[r2SCAN+D3(BJ)] In2O2ClBr (space group Pmm2) (remark: doubtful): m_h* (harmonic average over directions) = 0.913 mₑ
[HSE06+D3] triclinic C2H7N3Se2 (space group #2) (remark: doubtful: two programs disagree under rVV10): m_h* (harmonic average over directions) = 2.795 mₑ
[rVV10] triclinic C7H3ClN2O2 (space group #2), +1.5% (001) biaxial strain (remark: doubtful): m_h* (harmonic average over directions) = 3.831 mₑ
[WC] trigonal Ca2SrTe3 (space group #164): m_h* (harmonic average over directions) = 0.315 mₑ, median of the energy distribution of optical transitions = 4.627 eV
[PBEsol] triclinic bismuth niobate, -0.5% (010) biaxial strain (remark: doubtful): m_h* (harmonic average over directions) = 1.265 mₑ
[PBEsol] monoclinic GaScLa2O6 (space group #12), in the unit cell of La2ScAlO6: m_h* (harmonic average over directions) = 1.217 mₑ
[r2SCAN] Bi2Si3O9 (space group P63/m), -1.5% biaxial strain in the (10-10) plane: m_h* (harmonic average over directions) = 1.740 mₑ, ΔE vs. the undeformed cell = 3.352 meV/atom, mean in-plane stress σ_∥ (positive = tensile) = -2.310 GPa
[PBEsol] rhombohedral BiCa2I (space group #166): m_h* (harmonic average over directions) = 0.340 mₑ, arithmetic mean of the Voigt and Reuss shear moduli = 14.78 GPa, Young's modulus E in the Hill approximation = 37.34 GPa, c11 = 50.14 GPa, c12 = 17.94 GPa